Experiment gives CsSH (Pm-3m) a formation enthalpy of -263.2 kJ/mol.
Q: What does r2SCANh give for cesium hydrosulfide in I4/m, No. 87?
A: The enthalpy of formation is -0.95 eV per atom.

Task: estimate the r²SCAN result for Th2NiC3 in Immm, No. 71.
Answer: enthalpy of formation -0.14 eV per atom